transition-state theory on rev-vdW-DF2//r²SCAN+rVV10 (no better than guessing on published processes) run on TiN(111) having a complete layer of O at the next N positions with H on one O in three, as against amorphous SiO2 with 4.1 OH/nm², initial uptake of methoxo(methyl)bis(methylcyclopentadienyl)hafnium with no inhibitor, precursor at 10 Pa (remark: this method missed its lab check on sticking probabilities; first steps on ideal surfaces, not a film's selectivity; one patch of a glass that a learned potential made; the reference surface relaxed to a lower form; the slab has a lower form; this approach missed its lab check on selectivity; uptake on oxidised TiN may be too low) finished: log10 of the uptake rate on oxidised TiN over that on SiO2 at 150 °C = -5.8, log10 of the uptake rate on oxidised TiN over that on SiO2 at 250 °C = -5.3, log10 of the uptake rate on oxidised TiN over that on SiO2 at 350 °C = -4.5